Task: estimate the r²SCAN result for rhombohedral Y3O3Se (R-3).
Answer: minimum yttrium–oxygen bond distance d_min 2.25 Å and minimum yttrium–selenium bond distance d_min 2.94 Å

Q: What does r2SCAN+rVV10 give for C12H9AgN4O3 (P-1)?
A: The minimum nitrogen–hydrogen bond distance d_min is 1.03 Å, the minimum carbon–hydrogen bond distance d_min is 1.08 Å, the minimum oxygen–nitrogen bond distance d_min is 1.24 Å, the minimum carbon–nitrogen bond distance d_min is 1.33 Å, the shortest C–C distance is 1.38 Å and the minimum silver–nitrogen bond distance d_min is 2.15 Å.

Task: estimate the r2SCAN+rVV10 result for orthorhombic AgInS2 (silver indium sulfide) (Pmn2_1).
Answer: minimum indium–sulfur bond distance d_min 2.37 Å and minimum silver–sulfur bond distance d_min 2.49 Å

Task: estimate the r²SCAN result for hexagonal intermetallic Ti5Ga3Al (P6_3/mcm).
Answer: minimum titanium–gallium bond distance d_min 2.60 Å, minimum titanium–aluminum bond distance d_min 2.70 Å and shortest Ti–Ti distance 2.71 Å

Task: estimate the r²SCAN result for orthorhombic La2Cu2Si (lanthanum copper silicide) (Cmmm).
Answer: shortest Cu–Cu distance 2.50 Å, minimum copper–silicon bond distance d_min 2.63 Å and minimum lanthanum–copper bond distance d_min 3.08 Å

Q: What does r2SCAN+rVV10 give for tetragonal C9H8N4 (P4_2/n)?
A: The minimum carbon–hydrogen bond distance d_min is 1.09 Å, the minimum carbon–nitrogen bond distance d_min is 1.17 Å and the shortest C–C distance is 1.54 Å.

Task: estimate the r²SCAN result for orthorhombic BaNi4As2 (barium nickel arsenide) (Cmmm).
Answer: minimum nickel–arsenic bond distance d_min 2.30 Å and minimum barium–arsenic bond distance d_min 3.37 Å

Q: What does r2SCAN+rVV10 give for monoclinic Tl3TbBi2S6 (thallium terbium bismuth sulfide) (C2/m)?
A: The minimum terbium–sulfur bond distance d_min is 2.77 Å, the minimum bismuth–sulfur bond distance d_min is 2.83 Å and the minimum thallium–sulfur bond distance d_min is 3.17 Å.